α-strontium germanate was studied in r2SCANh, of the electrons alone, at long wavelengths, where its n$_{max}$ − n$_{min}$ equals 0.069 and its index of refraction equals 1.671.
Within r2SCANh, of the electrons alone, at long wavelengths, K$_2$SrTi$_{10}$O$_{22}$ (space group Cm) is found to have a n$_{max}$ − n$_{min}$ of 0.159 and an index of refraction of 2.139.
Gd3AlO6 (space group Cmc21) was studied in HSE06, on the structure from r2SCAN+rVV10, of the electrons alone, at long wavelengths, where its n$_{max}$ − n$_{min}$ equals 0.018 and its index of refraction equals 1.920.
Within HSE06, on the structure from r2SCAN+U, of the electrons alone, at long wavelengths, K2V3O8 (space group P4bm) is found to have a n$_{max}$ − n$_{min}$ of 0.215 and an index of refraction of 1.774.
M'-YTaO4 (space group P2/c) was studied in HSE06, of the electrons alone, at long wavelengths, where its n$_{max}$ − n$_{min}$ equals 0.083 and its index of refraction equals 2.017.
MgPt$_3$O$_6$ (space group Cmmm) was studied in HSE06, of the electrons alone, at long wavelengths, where its n$_{max}$ − n$_{min}$ equals 0.476 and its index of refraction equals 2.738.
Ba2Nb2O7 (space group Cmcm) was studied in r2SCANh, of the electrons alone, at long wavelengths, where its n$_{max}$ − n$_{min}$ equals 0.140 and its index of refraction equals 2.106.
Zn$_2$Sc$_2$O$_5$ (space group R3m) was studied in HSE06, of the electrons alone, at long wavelengths, where its n$_{max}$ − n$_{min}$ equals 0.042 and its index of refraction equals 1.939.
CsCr(SO4)2 (space group C2/m) was studied in HSE06, on the structure from r2SCAN+U, of the electrons alone, at long wavelengths, where its n$_{max}$ − n$_{min}$ equals 0.070 and its index of refraction equals 1.620.
Sc$_3$Ga$_5$O$_{12}$ (space group Ia$\bar{3}$d) was studied in HSE06+D3, of the electrons alone, at long wavelengths, where its n$_{max}$ − n$_{min}$ equals 0.000 and its index of refraction equals 1.974.
Within r2SCAN, of the electrons alone, at long wavelengths, MgCd$_2$Se$_2$S (space group Cmc2$_1$) is found to have a n$_{max}$ − n$_{min}$ of 0.018 and an index of refraction of 2.293.
stannite Cu2ZnSiTe4 (space group I-42m) was studied in r2SCAN, of the electrons alone, at long wavelengths, where its n$_{max}$ − n$_{min}$ equals 0.140 and its index of refraction equals 3.333.
Ga2Se5 (space group C2/m) was studied in r2SCAN, of the electrons alone, at long wavelengths, where its n$_{max}$ − n$_{min}$ equals 1.176 and its index of refraction equals 2.963.
Within r2SCANh, of the electrons alone, at long wavelengths, stannite copper zinc germanium sulfide is found to have a n$_{max}$ − n$_{min}$ of 0.117 and an index of refraction of 2.635. Measurements on Cu2ZnGeS4 (phase not stated) find a refractive index of 2.65 (at 886 nm, at photon energy 1.4 eV).
GaAs$_3$O$_6$ (space group Cmc2$_1$) was studied in r2SCANh, of the electrons alone, at long wavelengths, where its n$_{max}$ − n$_{min}$ equals 0.253 and its index of refraction equals 1.847.
Within HSE06, on the structure from r2SCAN+U, of the electrons alone, at long wavelengths, MnFe$_3$Nb$_8$O$_{24}$ (space group P2) is found to have a n$_{max}$ − n$_{min}$ of 0.112 and an index of refraction of 2.222.